DFT results

Within r2SCAN+rVV10 shifted to the HSE06 gap, NaAcI4 (space group C2/m, No. 12) is found to have a refractive index n along [100] at λ = 589 nm of 1.97, a refractive index nb at 589 nm of 2.00 and a refractive index at 589 nm normal to the ab plane of 2.04.
Within r2SCAN+rVV10, CsBiZnSe3 (space group P2_1/m, No. 11) is found to have an average Bader volume of Cs of 37.6 Å^3, an average Bader volume of Bi of 23.5 Å^3, an average Bader volume of Zn of 14.3 Å^3 and an average Bader volume of Se of 36.4 Å^3.